Calculated properties

Compound & Symmetry & System & Method & Remark & Result \\
\hline
the gas-phase reaction Mo(MeCp)(CO)2(NO) + Si(NH2)4 → Mo(NHSi(NH2)3)(CO)2(NO) + MeCpH & - & second reactant: a molecular model of an amino group; surface modeled: silicon nitride; MeCpH: 1-methylcyclopentadiene & ωB97M-V//ωB97X-D3(BJ) & not checked against measurements; the new group bends back onto the metal, which a surface may not allow & Δ$_{r}$H(298 K) 108.1 kJ mol⁻¹; molar Gibbs energy change on reaction at 100 °C and a pressure of 1 bar 102.1 kJ mol⁻¹; molar Gibbs energy change on reaction at 200 °C and a pressure of 1 bar 101.2 kJ mol⁻¹; molar Gibbs energy change on reaction at 300 °C and a pressure of 1 bar 100.4 kJ mol⁻¹; molar Gibbs energy change on reaction at 400 °C and a pressure of 1 bar 99.8 kJ mol⁻¹ \\
orthorhombic Ni$_{2}$Si & Pnma, no. 62 & $\mathrm{Na_{Si}}$ center & r2SCAN & not checked against measurements & Na impurity formation energy, referenced to bulk Na and bulk Si 3.07 eV \\
tetragonal NbP & I4$_{1}$md, no. 109 & free-standing (100) slab, 0.67 nm thick,, 4 layers of atoms, upper face decorated with ordered oxygen adatoms (2.6 nm⁻²), J ∥ [010], T = 300 K & PBEsol on rescaled r2SCAN geometries & not checked against measurements; functionals differ widely on its moments & ballistic conductance per unit width at E − E$_{F}$ = -0.2 eV 3.30 G₀/nm; ballistic conductance per unit width at E − E$_{F}$ = -0.1 eV 2.67 G₀/nm; ballistic conductance per unit width at E − E$_{F}$ = +0.1 eV 2.90 G₀/nm; ballistic conductance per unit width at E − E$_{F}$ = +0.2 eV 3.18 G₀/nm \\
gaseous SiCpF2⁻ & - & singlet, anion of: (cyclopentadienyl)difluorosilicon & ωB97X-D3(BJ) & - & zero point energy (ZPE) 2.391 eV \\
the reaction SiH2I2* → SiHI2* + H* on Si-terminated TaSi2(10-12) precovered with 6.5 I per nm² & - & 1.53 nm² cell & harmonic transition-state theory on optB88-vdW//rev-vdW-DF2 & the same calculation in rev-vdW-DF2 missed its lab check on clean surfaces' barriers; the surface itself rearranges; the layer rearranges into a higher form than its reference, and a lower one may exist; the barrier may be far too high, as the path may not begin at the reactant's lowest pose; the search may have missed a lower arrangement of the layer; a lower path, on which other bonds change too, may exist & 300 °C reverse rate constant per site at unit coverages, log10(k/s⁻¹) 1.0 \\
V_N defect in the interface region of Si$_{2}$N$_{2}$O on Si(001) & - & 1.4 Å from interface 1 in a-Si$_{2}$N$_{2}$O, coordinated by 3 Si & r2SCAN & one site in one model; includes a wider rearrangement of the stack; the same calculation in HSE06 missed its lab check & U_eff (q = 0) -0.70 eV \\
bixbyite In$_{2}$O$_{3}$ & - & $\mathrm{N_{i}}$ center, N$_{defect}$ = 1e20 cm^-3, charge state +3, free-carrier scattering omitted & HSE06 (partly with r2SCAN force constants) + T-matrix and Boltzmann transport & the same calculation in r2SCAN missed its lab check on dopants that give free carriers; the defect's scattering is probably a little low; rough, as an atom is too loosely held to be harmonic & reduction in lattice thermal conductivity at 300 K 25 %; 300 K thermal resistivity rise due to defects 26 m K/kW \\
non-crystalline In–Ga–Zn oxide with [In]:[Ga]:[Zn] = 2:1:2 & - & O atom (of a hydroxyl; neighbours Zn at 1.99 Å (which has 4 O), Ga at 2.05 Å (6 O), Zn at 2.08 Å (5 O); H at 0.969 Å; 0.97 Å from the defect) at interstitial H (charge +1; as a hydroxyl; nearest metals Zn at 2.3 Å, Ga at 2.5 Å, Zn at 2.5 Å, In at 2.7 Å and Ga at 2.9 Å) & r2SCAN & such values missed their lab check; a learned potential made the glass & C_Q(¹⁷O) -6.80 MHz; quadrupolar asymmetry 0.68 \\
H-containing amorphous SiBCN (8 at.% H, simulated as Si$_{28}$B$_{24}$N$_{54}$C$_{8}$H$_{10}$) & - & reaction B-N + CH3OH → B-OCH3 + H-N of one molecule with one B-N bond, at one 1.51 Å bond picked as typical, with the attacked B bonded to 2 N and 1 C, and the leaving N to 1 B and 2 Si at angles of 124° and 140° to the bond & r2SCAN+rVV10 & this method missed its lab check on reaction energies; the glass is a bond-switching model; this glass's gap and easiest reactions may be those of defects; the attacked bond doesn't fully break & reaction energy relative to the gas-phase molecule and the pristine glass (negative = exothermic) 0.04 eV \\
amorphous ternary oxide containing indium and gallium in a mole ratio of 1 to 2 & - & O atom (bonded to 3 Ga at 1.84 to 2.01 Å), quenched, defect-free, sample ID 4 & LAK on r2SCAN geometries & such values missed their lab check; a learned potential made the glass & C_Q(¹⁷O) 4.91 MHz \\
wurtzite CdS (P63mc) with Br on 1.39% of the S sites (2.8×10²⁰ cm⁻³) & - & periodic array of neutral dopants, at the undoped r2SCAN+rVV10 lattice, no spin-orbit coupling & TASK on r2SCAN geometries & not checked against measurements & n/N$_{D}$ 1 \\
SiH$_{3}$Cl* → SiH$_{2}$Cl* + H* over Si-terminated tetragonal WSi$_{2}$(112) in the presence of 4.8 CH$_{3}$ per nm² & - & slab cell with a surface area of 1.24 nm² & r2SCAN+rVV10//rev-vdW-DF2 & the same calculation in rev-vdW-DF2 missed its lab check on clean surfaces' barriers; the surface itself rearranges; the layer rearranges into a higher form than its reference, and a lower one may exist; the clean surface's value is doubtful; it binds differently on the clean surface & transition-state destabilisation relative to the clean surface, both energies referenced to the gas (positive = less stable) 1.21 eV \\
m-ZrO$_{2}$ & - & $\mathrm{Ti_{Zr}}$-$\mathrm{Sc_{Zr}}$, charge 0, spin 1/2, about C1 symmetry, nucleus: O with 3 Zr at 2.06 to 2.23 Å, 2.59 Å from the atom with the most spin & HSE06 & a lower, rearranged state exists & isotropic hyperfine parameter a for ¹⁷O -18.0 MHz; axial component of the ¹⁷O hyperfine tensor, (A∥ − A$_{iso}$)/2 -15.5 MHz; oxygen-17 quadrupole coupling constant (QCC) -1.94 MHz; η$_{EFG}$ 0.71; spin-up minus spin-down electron count in the atom's Voronoi cell 0.090 electrons; integrated s spin density inside the atomic PAW sphere 0.003 electrons \\
short-circuited W(110)/Hf$_{0.5}$Zr$_{0.5}$O$_{2}$(001)/W(110) capacitor with a polar Pca2_1 film & - & 8 cation planes thick, ordered alloy, bcc W strained to fit the film, abrupt single-domain model, polarization counted from cubic fluorite, with V in place of all the outermost cations and 1/2 O added for each outermost cation at its top interface, polarized toward the top interface & PBEsol on r2SCAN+rVV10 geometries & not checked against measurements; sensitive to spin & change in the top electron barrier on going from the stoichiometric to the off-stoichiometric interface 0.44 eV \\
polar orthorhombic (Pca21) Hf$_{0.5}$Zr$_{0.5}$O$_{2}$ with Y on 6.25% of the cation sites and P on 6.25% of the cation sites & - & 0 GPa, Hf$_{14}$Zr$_{14}$Y$_{2}$P$_{2}$O$_{64}$ quasirandom supercell, single configuration, single domain, 1-axis on the long axis, 3-axis on the polarization vector as defined from cubic fluorite & r2SCAN+rVV10 & not checked against measurements & piezoelectric tensor component d$_{31}$ -2.3 pm/V; piezoelectric tensor component d$_{32}$ -3.8 pm/V; piezoelectric tensor component d$_{15}$ 0.2 pm/V; piezoelectric tensor component d$_{24}$ 9.5 pm/V \\
chd adsorbed on Rh(111) precovered with 1.9 acac per nm² & - & 1.57 nm² cell, acac: acetylacetonate, chd: 1,3-cyclohexadiene & RPBE//rev-vdW-DF2 & the same calculation in rev-vdW-DF2 missed its lab check on clean surfaces; the clean surface's cell may differ in width & adsorption energy relative to that on the clean surface (positive = destabilized) 0.67 eV \\
HCOOH* → CHOH* + O* on EtCp-precovered Ru(10-15) (1.8 EtCp/nm²) & - & slab cell with a surface area of 1.69 nm² & RPBE//rev-vdW-DF2 & an adsorbed state may be short-lived & forward activation barrier from the adsorbed reactant 0.99 eV \\
pristine TiC(100) & - & ordered monolayer of the carboxylic acid C5H10O2 (R-COOH → RCOO* + ½ H2, R = butyl), molecules packed at 5.36 per nm², 1 to a cell & rev-vdW-DF2 & this kind of calculation missed its lab check; such tilts were far too large & chain tilt angle from the surface normal 30 ° \\
RuCp2 adsorbed on TiN(111), with a full layer of F in the places of the next N & - & undissociated, 1.08 molecules/nm² & r2SCAN+rVV10 & an idealized termination & shortest adsorbate-surface H(ads)···Ti(surf) contact (non-bonded) 3.39 angstrom \\
O$_{2}$ adsorbed on zinc-blende ZnS(110), with one H$_{2}$S for each top Zn, a third of them split into SH and H & - & coverage 0.82 per nm², reacted: split into OH2 (with H2 from the surface, on Zn) and O (on S), 1 O-O bond opened & r2SCAN+rVV10 & not checked against measurements; other products may be lower & reactive adsorption energy E$_{ads}$ vs. gas-phase adsorbate (more negative = stronger binding) -2.88 eV \\
(2×2) phase of fcc-site O on Pt(111) at 1/4 ML coverage & - & C atom (in C2H3O; bonded to O and C, and to O of the surface) of reacted acetic acid (split into C2H3O (on O and Pt) and OH (on Pt)), θ = 0.94 nm⁻² & r2SCAN+rVV10 & other products may be lower & C-O bond distance 1.27 angstrom; d_C-C 1.50 angstrom; C–O bond length to the surface 1.27 angstrom; vertical offset Δz from the highest non-H atom of the pre-adsorption surface 1.5 angstrom \\
surface reaction RhCl(CO)$_{2}$* → RhCl(CO)* + CO* on the (011) face of MnP-type RhSi (lattice axes ordered b < a < c) with Si termination and 12.6 preadsorbed Si per nm² & - & slab cell with a surface area of 1.58 nm² & optB88-vdW//rev-vdW-DF2 & the same calculation in rev-vdW-DF2 missed its lab check on clean surfaces' barriers; the search may have missed a lower arrangement of the layer; only an estimate, as no saddle converged & transition-state energy relative to the gas-phase reactant -2.06 eV; transition-state destabilisation relative to the clean surface, both energies referenced to the gas (positive = less stable) 0.99 eV \\
orthorhombic TiSi & Pnma, no. 62 & $\mathrm{V_{Ti}}$-$\mathrm{C_{i}}$ & r2SCAN + defect scattering theory & not checked against measurements; only the initial slope, as a whole at.% may add far less; only metastable, as the same atoms are lower as a pair & isotropic average of the dilute-limit defect resistivity per at.% 87.8 μΩ cm per at.%; residual resistivity increase per at.% of defects along [100], dilute limit 91.5 μΩ cm per at.%; specific residual resistivity along the b axis (dilute limit) 87.3 μΩ cm per at.%; out-of-plane (c-axis) residual resistivity per at.%, dilute limit 84.6 μΩ cm per at.% \\
Mg3CdTe4 & P-43m & B on Te's site, an ordered alloy & r2SCAN+rVV10 with HSE06 band edges & spin-orbit coupling matters here, and is left out; the host's gap may be too narrow & (+3/+2) level relative to the valence band maximum 0.51 eV; (+3/+2) level's depth below the conduction band minimum 2.24 eV; (+2/0) level relative to the valence band maximum 0.67 eV; (+2/0) level's depth below the conduction band minimum 2.08 eV; (0/−1) level relative to the valence band maximum 1.34 eV; (0/−1) level's depth below the conduction band minimum 1.42 eV \\
SiO$_{2}$ on 4H-SiC(0001) and (000-1) & - & C atom (bonded to 4 Si at 1.75 to 1.88 Å; 2.5 Å from the defect's centre; 1.6 Å into the 4H-SiC from the interface at the Si face (0001) of 4H-SiC) at a C dangling bond (backed by three Si, a C adatom over a second-layer C) with N in place of the C (charge 0; 0.3 Å into the amorphous SiO2 from the interface at the Si face (0001) of 4H-SiC) in a stack & PBEsol ΔSCF on HSE06 geometries & atoms' shifts narrowly missed their lab check; one small model of the interface; atoms move off their sites & ΔBE (C 1s, same atom, with defect minus without) 1.04 eV; C 1s binding-energy shift excluding final-state screening, vs. the same atom with no defect 1.16 eV; final-state component of the C 1s CLS vs. the same atom in the defect-free cell -0.12 eV \\
Ruddlesden-Popper Sr4Ti3O10 with 1 Pb for Sr in 2 formula units & - & stress-free, space group P1, the ideal Ruddlesden-Popper cell's axes a ≤ b & r2SCAN+rVV10 & not checked against measurements; the cell is polar, so this may be a frozen ferroelectric's response; includes local shifts around the defects & point-charge polarization with formal ionic charges 5.9 μC/cm² \\
silicon (100) surface in the 2×1 reconstruction with one hydrogen atom at each end of every dimer & - & etch step (*Si)SiBr3 → *SiBr + SiBr2(g) (SiBr2 leaving; once the site has reacted with 2 HBr), A$_{cell}$ = 1.18 nm² & RPBE//r2SCAN+rVV10 & r2SCAN+rVV10 missed its lab check on barriers; may include the relief of strain in an etched pit; the saddle may be that of another motion & transition-state energy relative to the adsorbed products 0.57 eV \\
V_O–2F complex near the a-SiO$_{2}$/a-InGaZnO$_{4}$ interface in model 2 & - & z = 2.3 Å into amorphous InGaZnO$_{4}$, with z = 0 at interface 1 & HSE06 & one site in one model; the defect moves or rebonds away from this site; an unsure charge correction; a lower structure may be missing; not checked against measurements & E$_{bind}$ (>0 if bound) with respect to 2 separate F_i at 7.0 Å inside a-InGaZnO$_{4}$, E$_{F}$ at the a-InGaZnO$_{4}$ valence-band maximum 1.51 eV \\
antiferrodistortive SrTiO$_{3}$ & - & $\mathrm{Cu_{Ti}}$ center, spin-polarized, total moment 2 μB at charge state -1 and 1 μB at charge state -2 & HISS & depends on the cell's size; may include a distortion of the host itself; such values missed their lab check & vertical transition energy for radiative electron capture, initial charge state -1 1.56 eV; vertical electron photoionization energy of the defect in charge state -2 3.71 eV; vertical luminescence energy for valence-band hole capture, initial defect charge -2 0.35 eV; vertical optical ionization energy, hole to the valence band, initial charge state -1 2.50 eV \\
β-Si$_{3}$N$_{4}$ & - & $\mathrm{V_{N}}$-$\mathrm{C_{Si}}$, N site, CN = 3 (Si), d$_{avg}$ = 1.74 Å, M = 0 μB (q = -1), 1 μB (q = -2), metastable at q = -2 & HSE06 & - & (−1/−2) level relative to the valence band maximum 5.46 eV; (−1/−2) level's depth below the conduction band minimum 0.31 eV \\
cubic MgO & Fm-3m, no. 225 & $\mathrm{Sc_{Mg}}$-$\mathrm{F_{O}}$, charge 0, spin 1, about Cs symmetry, nucleus: O with 5 Mg at 2.02 to 2.14 Å and 1 Sc at 2.19 Å, 2.19 Å from the atom with the most spin, mean of 2 alike & HSE06 & the ground state is unsure & p contribution to the site's PAW-sphere spin magnetisation 0.021 electrons \\
wurtzite GaN & P63mc & Cd on Ga's site next to Mg on Ga's site, charge 0, spin 1, about Cs symmetry & DD-PBE0 on HSE06 geometries & - & sum of Cd atomic spin populations 0.08 electrons; sum of Ga atomic spin populations -0.05 electrons; sum of Mg atomic spin populations 0.00 electrons; sum of N atomic spin populations 1.97 electrons \\